Computed values

- (2×1) Si(100) with one fluorine atom chemisorbed on each atom of the surface dimers, etch step (*Si)2(*SiF)SiF + HF(g) → (*Si)(*SiF)SiF2 + *SiH (HF breaking the Si-Si back bond; biaxially strained by +2%), A$_{cell}$ = 1.23 nm²: HSE06-D3(BJ)//r2SCAN+rVV10 (remark: r2SCAN+rVV10 missed its lab check on barriers) E$_{a}$ (from the adsorbed state) 1.61 eV, transition-state energy relative to the separated reactants 1.28 eV, backward barrier 1.93 eV